Relaxed structures from a DFT study of the Te vacancy at the Cd core of the 30° Shockley partial in CdTe (F-43m)

They can include metastable forms and reference structures, such as a clean host or a free molecule. Learned potentials proposed many of the starting structures, and made any amorphous part.

The defect in the dipole's cell (Cd288Te287, charge -2), relaxed in r2SCAN:
575
Lattice="24.8616 -22.7179 1.0841 23.4425 22.7179 -1.3517 0 0 18.5481" pbc="T T T"
Cd 33.2 11.852 -0.674
Te 30.531 10.874 -0.554
Cd 17.082 11.769 -0.552
Te 27.904 7.08 -0.458
Cd 22.494 7.997 -0.451
Cd 30.573 8.04 -0.543
Te 22.478 10.843 -0.485
Cd 25.157 11.8 -0.488
Te 17.115 14.624 -0.547
Te 25.171 14.64 -0.457
Cd 19.802 15.569 -0.461
Cd 27.851 15.608 -0.505
Cd 28.009 4.24 -0.372
Te 19.866 18.413 -0.365
Te 27.893 18.443 -0.416
Cd 22.554 19.38 -0.36
Te 33.684 3.338 -0.346
Cd 25.538 0.467 -0.151
Cd 36.592 4.036 -0.182
Te 30.962 -0.463 -0.116
Cd 17.453 0.37 -0.061
Cd 33.646 0.49 -0.101
Te 20.366 -4.259 0.123
Cd 23.026 -3.315 0.054
Cd 31.137 -3.297 0.102
Te 36.628 -4.147 0.186
Te 17.769 -8.056 0.342
Cd 36.6 -7.011 0.316
Cd 15.05 -3.256 0.341
Cd 37.391 1.184 0.431
Cd 12.424 -7.091 0.61
Cd 39.345 -3.273 0.618
Te 9.744 -8.047 0.729
Te 12.404 -4.29 0.688
Cd 7.133 -3.287 0.848
Te 47.575 -0.495 0.866
Cd 44.909 0.462 0.923
Te 7.23 -0.452 0.966
Te 39.687 -0.491 1.058
Cd 4.592 0.499 1.091
Cd 39.071 4.106 1.131
Te 4.857 3.335 1.326
Cd 7.581 4.254 1.335
Te 39.878 6.971 1.379
Te 7.649 7.108 1.437
Cd 10.366 7.988 1.549
Cd 34.572 8.081 1.479
Te 13.117 3.177 1.612
Te 34.544 10.902 1.63
Cd 13.065 11.812 1.634
Cd 32.038 4.27 1.743
Te 15.76 7.035 1.73
Cd 15.778 4.167 1.778
Te 31.921 7.101 1.773
Cd 18.441 7.976 1.818
Te 18.44 10.833 1.774
Te 26.507 10.862 1.829
Cd 21.122 11.778 1.831
Cd 29.182 11.822 1.763
Te 29.182 14.656 1.806
Te 21.279 3.299 1.931
Te 29.377 3.302 1.948
Te 23.866 7.076 1.874
Cd 26.54 8.023 1.85
Te 21.15 14.625 1.855
Cd 23.831 15.586 1.865
Cd 26.571 19.402 1.911
Cd 13.592 0.303 1.983
Cd 23.951 4.235 1.959
Te 23.887 18.427 1.952
Cd 29.541 0.468 2.142
Te 26.887 -0.488 2.18
Te 35.235 -0.255 2.18
Cd 21.519 0.469 2.165
Te 18.88 -0.491 2.252
Cd 24.333 -18.454 2.44
Te 24.392 -4.264 2.376
Te 32.577 -4.187 2.42
Cd 19.014 -3.318 2.447
Cd 27.065 -3.324 2.361
Cd 35.24 -3.092 2.431
Te 21.652 -19.423 2.5
Te 24.454 -15.613 2.523
Cd 27.138 -14.656 2.495
Te 27.182 -11.809 2.518
Cd 29.869 -10.857 2.532
Te 21.78 -8.055 2.537
Te 29.885 -8.006 2.485
Cd 24.45 -7.102 2.477
Cd 32.574 -7.047 2.534
Cd 19.064 -14.703 2.6
Te 35.243 -11.862 2.615
Cd 21.788 -10.893 2.562
Te 37.941 -8.038 2.641
Te 16.377 -4.298 2.624
Te 19.121 -11.861 2.659
Cd 16.424 -7.112 2.667
Cd 13.78 -10.876 2.83
Te 13.758 -8.059 2.911
Cd 40.642 -7.143 2.86
Te 40.69 -4.294 2.936
Cd 11.125 -3.287 3.033
Cd 43.381 -3.341 3.036
Cd 8.415 -7.086 3.053
Te 8.44 -4.264 3.148
Te 11.187 -0.48 3.327
Te 43.624 -0.504 3.274
Cd 8.576 0.532 3.266
Cd 41.015 0.553 3.319
Te 3.258 -0.473 3.402
Te 40.906 3.375 3.378
Cd 43.635 4.25 3.396
Cd 0.602 0.48 3.457
Te 8.943 3.344 3.66
Cd 38.675 8.069 3.66
Cd 11.716 4.178 3.861
Te 11.698 7.046 3.891
Te 35.917 7.266 3.882
Cd 33.189 11.849 3.945
Cd 14.396 7.961 4.044
Te 14.403 10.834 3.967
Te 17.215 3.278 4.141
Cd 30.561 8.042 4.085
Te 30.524 10.874 4.079
Cd 17.09 11.767 4.093
Cd 25.157 11.802 4.149
Te 17.122 14.622 4.1
Cd 27.85 15.611 4.131
Te 33.186 3.255 4.186
Cd 19.887 4.218 4.238
Cd 27.993 4.251 4.242
Te 19.818 7.067 4.151
Te 27.895 7.085 4.174
Cd 22.497 8.004 4.188
Te 22.479 10.848 4.153
Te 25.171 14.642 4.179
Cd 19.811 15.565 4.177
Te 27.894 18.446 4.218
Cd 33.556 0.404 4.333
Te 25.327 3.299 4.287
Te 19.87 18.412 4.263
Cd 22.56 19.378 4.281
Cd 35.557 4.605 4.401
Te 14.905 -0.513 4.492
Te 22.88 -0.485 4.494
Te 30.893 -0.5 4.478
Cd 25.532 0.468 4.483
Cd 17.526 0.465 4.571
Te 25.676 -19.401 4.748
Cd 28.375 -18.445 4.73
Te 28.44 -4.262 4.69
Cd 23.032 -3.318 4.688
Cd 31.126 -3.337 4.707
Te 28.477 -15.599 4.81
Cd 23.1 -14.678 4.839
Cd 31.178 -14.667 4.842
Cd 25.817 -10.884 4.832
Te 25.812 -8.041 4.797
Cd 28.492 -7.105 4.792
Te 20.376 -4.271 4.764
Te 36.619 -4.169 4.796
Te 20.422 -15.634 4.913
Te 23.139 -11.835 4.875
Te 31.212 -11.813 4.853
Cd 33.912 -10.895 4.93
Te 33.922 -8.028 4.862
Cd 20.434 -7.1 4.857
Cd 36.602 -7.043 4.936
Cd 15.031 -3.293 4.939
Cd 17.794 -10.886 4.977
Te 17.773 -8.063 4.979
Te 15.119 -11.827 5.14
Cd 12.423 -7.101 5.244
Te 12.398 -4.292 5.346
Cd 39.326 -3.375 5.255
Te 9.74 -8.047 5.362
Cd 7.135 -3.288 5.476
Te 47.593 -0.496 5.517
Te 7.243 -0.453 5.59
Te 39.629 -0.514 5.617
Cd 44.949 0.481 5.592
Cd 4.602 0.501 5.725
Cd 12.499 0.299 5.825
Cd 39.993 4.35 5.852
Te 4.865 3.335 5.956
Cd 7.595 4.249 5.99
Te 39.91 7.157 6.038
Cd 37.205 0.686 6.095
Te 7.652 7.104 6.079
Te 13.036 3.168 6.18
Cd 10.374 7.969 6.229
Cd 34.547 8.143 6.236
Te 37.28 3.459 6.255
Te 34.531 10.949 6.274
Cd 13.06 11.811 6.27
Cd 15.751 4.074 6.439
Te 15.74 6.972 6.372
Te 31.908 7.106 6.41
Te 18.434 10.811 6.418
Cd 29.179 11.823 6.401
Te 29.179 14.654 6.442
Cd 31.898 4.277 6.515
Te 23.866 7.075 6.511
Cd 18.413 7.948 6.464
Cd 26.537 8.023 6.493
Te 26.506 10.86 6.465
Cd 21.116 11.764 6.473
Te 21.149 14.614 6.495
Cd 23.832 15.577 6.506
Te 21.282 3.296 6.573
Te 29.276 3.286 6.607
Cd 23.951 4.235 6.596
Te 23.891 18.42 6.59
Cd 26.577 19.396 6.551
Te 26.882 -0.494 6.812
Te 34.835 -0.521 6.782
Cd 21.52 0.464 6.796
Cd 29.542 0.459 6.783
Te 18.883 -0.487 6.882
Cd 24.296 -18.459 7.047
Te 24.392 -4.261 7.014
Cd 27.065 -3.329 6.998
Te 21.595 -19.398 7.067
Cd 27.128 -14.668 7.127
Te 29.853 -8.037 7.12
Cd 24.458 -7.098 7.114
Te 32.503 -4.262 7.058
Cd 35.208 -3.37 7.102
Cd 18.997 -3.317 7.065
Te 24.441 -15.619 7.152
Cd 19.152 -14.642 7.249
Te 27.167 -11.822 7.151
Cd 21.813 -10.871 7.199
Cd 29.854 -10.886 7.166
Te 21.786 -8.039 7.178
Cd 32.543 -7.116 7.171
Te 35.243 -11.874 7.26
Te 19.139 -11.816 7.297
Te 37.938 -8.038 7.276
Cd 16.425 -7.096 7.294
Te 16.361 -4.287 7.253
Cd 13.786 -10.873 7.47
Te 13.761 -8.056 7.546
Cd 40.639 -7.145 7.499
Te 40.693 -4.287 7.584
Cd 8.41 -7.085 7.688
Cd 43.404 -3.362 7.672
Cd 11.087 -3.227 7.663
Te 8.426 -4.266 7.784
Te 43.59 -0.516 7.891
Cd 8.645 0.424 7.904
Te 3.27 -0.477 8.038
Cd 40.963 0.503 7.957
Cd 0.619 0.482 8.109
Te 11.236 -0.493 8.151
Te 41.15 3.322 8.216
Te 8.923 3.281 8.307
Cd 38.584 8.094 8.378
Cd 11.697 4.037 8.518
Te 11.705 6.953 8.542
Te 35.894 7.188 8.54
Cd 35.875 4.378 8.593
Te 14.396 10.822 8.598
Cd 33.176 11.878 8.602
Cd 14.376 7.948 8.666
Cd 30.554 8.051 8.734
Te 30.519 10.881 8.718
Cd 17.081 11.767 8.726
Te 17.113 14.625 8.741
Te 17.212 3.229 8.79
Te 33.28 3.324 8.824
Te 19.82 7.052 8.787
Te 27.89 7.087 8.816
Cd 22.5 7.991 8.832
Te 22.483 10.838 8.792
Cd 25.162 11.792 8.793
Te 25.175 14.634 8.818
Cd 19.805 15.561 8.813
Cd 27.855 15.603 8.774
Te 25.296 3.291 8.939
Cd 19.872 4.199 8.878
Cd 27.947 4.254 8.929
Te 19.871 18.408 8.907
Te 27.897 18.438 8.859
Cd 22.563 19.373 8.916
Te 14.871 -0.561 8.964
Te 22.865 -0.488 9.132
Te 30.87 -0.51 9.124
Cd 25.518 0.46 9.113
Cd 33.489 0.514 9.091
Cd 17.456 0.371 9.216
Te 28.431 -4.266 9.331
Cd 23.021 -3.32 9.324
Te 25.662 -19.396 9.358
Cd 28.366 -18.45 9.352
Te 28.47 -15.603 9.443
Te 25.811 -8.039 9.436
Cd 28.492 -7.108 9.436
Te 20.36 -4.26 9.395
Cd 31.117 -3.348 9.367
Cd 20.399 -18.456 9.46
Cd 23.132 -14.663 9.484
Cd 31.168 -14.67 9.474
Te 23.149 -11.824 9.516
Te 31.206 -11.817 9.489
Cd 25.828 -10.88 9.473
Te 33.914 -8.034 9.504
Cd 20.428 -7.088 9.496
Te 36.623 -4.206 9.473
Te 20.456 -15.619 9.564
Cd 17.8 -10.872 9.625
Cd 33.905 -10.895 9.564
Te 17.767 -8.049 9.614
Cd 36.604 -7.08 9.59
Cd 15.051 -3.254 9.614
Te 15.121 -11.805 9.785
Cd 12.428 -7.089 9.883
Cd 39.333 -3.365 9.909
Te 9.739 -8.026 10.001
Te 12.405 -4.289 9.961
Cd 7.137 -3.291 10.126
Te 47.575 -0.5 10.146
Te 7.237 -0.455 10.241
Cd 44.916 0.461 10.229
Te 39.609 -0.508 10.277
Cd 4.602 0.5 10.366
Te 4.847 3.336 10.588
Cd 7.574 4.251 10.604
Cd 39.952 4.358 10.585
Te 7.645 7.105 10.709
Te 39.918 7.168 10.686
Cd 10.364 7.982 10.821
Cd 37.234 0.751 10.897
Te 13.117 3.178 10.886
Te 37.249 3.509 10.895
Cd 34.539 8.137 10.867
Te 34.532 10.949 10.902
Cd 13.065 11.796 10.911
Te 15.759 7.036 11.005
Te 31.902 7.112 11.048
Cd 15.779 4.168 11.054
Cd 18.441 7.975 11.095
Te 18.44 10.831 11.051
Te 26.513 10.855 11.111
Cd 21.124 11.773 11.106
Cd 29.189 11.815 11.058
Te 21.152 14.62 11.129
Te 29.186 14.649 11.086
Cd 23.834 15.58 11.139
Te 21.291 3.3 11.218
Te 29.309 3.291 11.241
Cd 31.943 4.287 11.159
Te 23.875 7.071 11.158
Cd 26.552 8.015 11.151
Te 23.893 18.421 11.226
Cd 26.576 19.398 11.186
Cd 13.595 0.304 11.26
Cd 23.967 4.23 11.273
Te 26.854 -0.498 11.446
Te 34.847 -0.512 11.412
Cd 21.526 0.469 11.448
Cd 29.502 0.461 11.422
Te 18.885 -0.488 11.529
Te 24.384 -4.262 11.649
Cd 27.057 -3.33 11.64
Cd 24.378 -18.453 11.708
Te 32.498 -4.262 11.707
Cd 19.017 -3.315 11.723
Te 21.697 -19.423 11.773
Te 24.459 -15.612 11.798
Cd 27.144 -14.663 11.771
Te 27.174 -11.818 11.792
Cd 21.815 -10.868 11.839
Cd 29.861 -10.885 11.808
Te 21.783 -8.036 11.812
Te 29.854 -8.037 11.762
Cd 24.454 -7.097 11.752
Cd 32.544 -7.118 11.82
Cd 35.198 -3.366 11.771
Cd 19.16 -14.637 11.897
Te 35.241 -11.869 11.889
Te 19.142 -11.812 11.938
Te 37.941 -8.053 11.927
Cd 16.427 -7.106 11.944
Te 16.379 -4.292 11.899
Cd 13.783 -10.869 12.125
Cd 40.633 -7.13 12.144
Te 13.761 -8.052 12.185
Te 40.676 -4.274 12.244
Cd 8.419 -7.092 12.343
Cd 43.389 -3.361 12.313
Cd 11.127 -3.289 12.309
Te 8.443 -4.269 12.427
Te 43.567 -0.518 12.531
Cd 8.58 0.531 12.542
Te 11.19 -0.482 12.602
Te 3.268 -0.477 12.674
Cd 0.616 0.48 12.732
Cd 40.927 0.488 12.69
Te 8.938 3.344 12.932
Te 41.18 3.314 12.885
Cd 11.712 4.178 13.133
Cd 38.603 8.081 13.055
Cd 35.851 4.463 13.217
Te 11.695 7.046 13.166
Te 35.889 7.261 13.177
Te 14.4 10.833 13.248
Cd 14.393 7.96 13.319
Cd 33.207 11.831 13.267
Te 17.217 3.278 13.417
Te 19.82 7.066 13.427
Cd 30.588 8.027 13.408
Te 22.48 10.848 13.429
Te 30.536 10.862 13.367
Cd 17.085 11.772 13.365
Cd 25.159 11.8 13.428
Te 17.118 14.627 13.375
Cd 19.809 15.562 13.449
Cd 27.852 15.608 13.408
Te 33.288 3.328 13.465
Cd 19.889 4.217 13.519
Te 27.918 7.073 13.467
Cd 22.5 8.003 13.468
Te 25.172 14.64 13.455
Te 19.873 18.405 13.539
Te 27.895 18.443 13.494
Te 25.373 3.305 13.595
Cd 28.058 4.237 13.62
Cd 22.56 19.375 13.551
Te 30.837 -0.505 13.745
Cd 33.465 0.514 13.709
Te 14.908 -0.511 13.77
Te 22.895 -0.477 13.775
Cd 17.53 0.465 13.849
Cd 25.552 0.472 13.779
Te 25.689 -19.402 14.031
Cd 28.385 -18.448 14.006
Te 20.381 -4.262 14.041
Te 28.425 -4.264 13.968
Cd 23.039 -3.31 13.968
Cd 31.11 -3.332 14.016
Cd 20.405 -18.45 14.112
Te 28.48 -15.602 14.088
Cd 23.13 -14.661 14.125
Cd 31.18 -14.673 14.118
Te 31.211 -11.82 14.131
Cd 25.827 -10.878 14.111
Te 25.808 -8.037 14.074
Te 33.919 -8.044 14.146
Cd 20.44 -7.09 14.138
Cd 28.487 -7.104 14.074
Te 36.637 -4.199 14.111
Te 20.458 -15.614 14.209
Te 23.151 -11.821 14.154
Cd 33.913 -10.908 14.209
Cd 36.602 -7.063 14.229
Cd 15.032 -3.292 14.217
Cd 17.802 -10.872 14.271
Te 17.778 -8.049 14.257
Te 15.129 -11.807 14.426
Cd 12.425 -7.102 14.525
Te 9.746 -8.06 14.649
Te 12.4 -4.293 14.621
Cd 39.333 -3.234 14.559
Cd 7.137 -3.291 14.754
Te 47.59 -0.501 14.773
Cd 44.936 0.467 14.841
Te 7.247 -0.455 14.865
Te 39.416 -0.414 14.918
Cd 4.606 0.5 15.001
Cd 12.499 0.299 15.101
Te 4.868 3.335 15.236
Cd 39.896 4.299 15.243
Cd 7.597 4.249 15.267
Te 7.653 7.104 15.358
Te 39.919 7.144 15.351
Te 13.032 3.168 15.453
Te 37.2 3.61 15.482
Cd 10.375 7.97 15.506
Te 15.737 6.972 15.646
Cd 34.623 8.048 15.616
Te 34.555 10.883 15.569
Cd 13.059 11.818 15.553
Cd 15.745 4.075 15.711
Te 31.951 7.08 15.713
Cd 18.409 7.95 15.734
Te 18.432 10.812 15.687
Te 26.51 10.86 15.742
Cd 21.113 11.768 15.745
Cd 29.186 11.819 15.684
Te 29.181 14.651 15.718
Te 23.873 7.076 15.788
Cd 26.549 8.022 15.774
Te 21.146 14.617 15.77
Cd 23.828 15.581 15.777
Cd 26.573 19.398 15.823
Te 21.291 3.299 15.85
Te 29.477 3.315 15.927
Cd 23.962 4.235 15.882
Cd 32.191 4.251 15.94
Te 23.888 18.423 15.865
Te 34.749 -0.518 16.004
Te 26.921 -0.471 16.103
Cd 21.529 0.467 16.077
Cd 29.591 0.48 16.106
Te 18.891 -0.483 16.159
Te 32.489 -4.272 16.341
Te 24.403 -4.248 16.293
Cd 19 -3.314 16.343
Cd 27.076 -3.307 16.283
Cd 37.176 0.909 16.271
Te 21.673 -19.421 16.44
Cd 24.349 -18.456 16.358
Te 24.454 -15.616 16.438
Cd 27.137 -14.665 16.408
Te 27.169 -11.82 16.431
Cd 29.855 -10.886 16.444
Te 29.846 -8.041 16.398
Cd 24.464 -7.085 16.394
Cd 32.534 -7.116 16.449
Cd 35.177 -3.309 16.371
Cd 19.132 -14.642 16.542
Te 35.244 -11.874 16.541
Cd 21.819 -10.864 16.48
Te 21.793 -8.03 16.456
Te 16.364 -4.285 16.53
Te 19.15 -11.812 16.577
Te 37.937 -8.034 16.57
Cd 16.425 -7.095 16.575
Cd 13.781 -10.875 16.76
Te 13.762 -8.057 16.825
Cd 40.632 -7.117 16.768
Te 40.688 -4.269 16.85
Cd 43.396 -3.352 16.944
Cd 11.087 -3.228 16.938
Cd 8.414 -7.091 16.97
Te 8.427 -4.271 17.062
Te 43.604 -0.521 17.137
Cd 8.644 0.425 17.18
Cd 40.94 0.439 17.213
Te 3.265 -0.476 17.308
Te 11.234 -0.494 17.427
Cd 0.61 0.479 17.371
Te 8.924 3.281 17.583
Te 41.064 3.263 17.581
Cd 38.534 8.068 17.701
Cd 11.697 4.038 17.793
Te 11.705 6.954 17.818
Te 35.943 6.963 17.857
Cd 14.376 7.95 17.942
Te 14.397 10.823 17.877
Te 17.205 3.228 18.06
Cd 19.862 4.202 18.142
Te 19.815 7.055 18.056
Te 14.869 -0.563 18.237
Te 25.341 3.3 18.208
Te 22.882 -0.481 18.411
Cd 28.381 -18.447 18.64
Te 28.453 -4.246 18.608
Te 25.685 -19.402 18.67
Te 28.477 -15.6 18.724
Te 25.82 -8.033 18.713
Cd 28.499 -7.089 18.714
Cd 20.267 -18.488 18.754
Te 20.442 -15.644 18.84
Cd 23.107 -14.675 18.76
Cd 31.172 -14.661 18.753
Te 23.148 -11.832 18.793
Te 31.213 -11.808 18.767
Cd 25.824 -10.876 18.751
Cd 33.91 -10.877 18.842
Te 33.924 -8.016 18.778
Cd 20.429 -7.089 18.774
Cd 17.794 -10.882 18.902
Te 15.124 -11.824 19.061
